Computed values

Task: estimate the PET-OMat-S (machine-learned potential) result for rhombohedral Zr3CN in R3m.
Answer: formation energy -1.15 eV per atom